We ran rSCAN on Ti7C2N5 [R-3m] and found that its DOS within ~0.4 eV of E<sub>F</sub> is 0.359 states/eV per atom.